DFT results

Ag4Zn5Al (110) [P4/mmm], 7.9 Å film by HSE06 hybrid DFT -> work function 4.23 eV
Ca2AgN (001) [Cmcm], 7.3 Å film by DFT (PBEsol) (remark: doubtful) -> work function 2.72 eV
Pd2AgSb (110) [Fm-3m], 6.8 Å film by HSE06 hybrid DFT -> work function 4.66 eV
Zr3SiN (100) [Cmcm], 5.1 Å film by r²SCAN+SOC -> work function 3.31 eV
V3Mo (110) [Cmcm], 4.9 Å film by HSE06 hybrid DFT -> work function 3.84 eV
Nb5Ru6Pt [Immm], (001) surface, 6.3 Å film by HISS -> work function 4.81 eV
HfTaN (100) [P4/nmm], 4.9 Å film by DFT (PBEsol) -> work function 3.40 eV
Mg3Pd2In (110) [P4/mmm], 4.4 Å film by HSE06 hybrid DFT -> work function 3.90 eV
CsVS2 (100) [C2/c], 10.2 Å film by DFT (PBEsol) -> work function 3.30 eV
Mn2FeCo [R3m], (11-20) surface, 4.9 Å film by HSEsol (remark: doubtful) -> work function 4.09 eV
LaScPd2 [P4/mmm], (110) surface, 9.5 Å film by DFT (PBEsol) -> work function 3.02 eV
Ba4CaAg (110) [P4/mmm], 5.8 Å film by DFT (PBEsol) -> work function 2.34 eV
PdIrTe3 (110) [Cmc21], 8.0 Å film by HSE06 hybrid DFT -> work function 5.06 eV
Mg3IrAu2 (110) [P4/mmm], 13.4 Å film by r2SCAN meta-GGA -> work function 4.19 eV
Pt6AuCu5 (010) [Immm], 10.9 Å film by DFT (PBEsol) -> work function 5.43 eV
Y2ZrAs3 (110) [I4/mmm], 5.6 Å film by r2SCAN meta-GGA -> work function 3.45 eV
Sc2GeSe (10-10) [R-3m], 4.4 Å film by r2SCAN meta-GGA -> work function 3.66 eV
RhPd, slab cut parallel to the (11-20) plane, about 10 Å thick, with Au for the outermost Pd by DFT (PBEsol) -> work function 5.08 eV
Nb2CSe2, N substituting for C in a sheet, 1 in 9 by DFT (PBEsol) -> work function 5.01 eV
Ta4Mo3 (11-20) [R3m], 6.8 Å film by r2SCAN meta-GGA -> work function 4.73 eV
Ta4GaGeC2 [P-6m2], (11-20) surface, 4.7 Å film by r²SCAN+SOC (remark: doubtful: the k-mesh, or the interpolation on it, may be too coarse) -> work function 4.06 eV
HfNi2As2 (11-20) [P-3m1], 5.9 Å film by r²SCAN+rVV10 -> work function 4.66 eV
LuAuIn (10-10) [P-62m], 6.7 Å film by DFT (PBEsol) -> work function 3.84 eV
Mo3IrPt2 (100) [P2/m], 9.7 Å film by BEEF-vdW -> work function 5.26 eV
Co4PdAl5 (110) [P4/mmm], 4.0 Å film by r2SCAN meta-GGA -> work function 4.82 eV
BaPt4Si4, slab cut parallel to the (100) plane, about 13 Å thick (on the ordered crystal's own axes), with Cu for the outermost Pt by HSE06 hybrid DFT -> work function 4.01 eV
MgIrZn, (110) film, about 9 Å thick by WC -> work function 4.47 eV
V3W [Cmcm], (001) surface, 4.3 Å film by r2SCAN meta-GGA -> work function 4.76 eV
LaRhGeO (101) [P4/nmm], 11.1 Å film by MS0 -> work function 2.60 eV
TiIrPdCu (110) [F-43m], 8.5 Å film by rev-vdW-DF2 (remark: doubtful: the cells may differ in a second way, such as a distortion that only some of them made, so their differences needn't come from the stated change) -> work function 4.85 eV
Sc3Ru2IrAl3 (10-10) [P-62m], 17.6 Å film by r²SCAN+SOC -> work function 3.41 eV
Rh3Cu (11-20) [R-3m], 6.7 Å film by r2SCAN meta-GGA -> work function 4.56 eV